Computed values

r2SCAN on r2SCAN+rVV10 geometries predicts that an O atom (bonded to C and Si, and to Al of the surface) of intact adsorbed Si(OEt)4 on bare α-Al$_2$O$_3$ (0001) substrate (coverage 0.73 per nm²) has a ground-state q$_{Bader}$(O) of -1.43 e, a Q$_{Bader}$ of O (final state, incl. core-hole charge) of -0.83 e and a core-hole-induced increase in the adsorbate's Bader electron count (overestimates CT) of 0.11.